Calculated properties

Formula  Symmetry  Case  Functional  Square root of the one-axis MSD of thallium atoms at 298 K calculated with the r²SCAN functional [Å]
Tl2PdSnSe4  I4/mcm  element: Tl  r²SCAN+rVV10, harmonic  0.189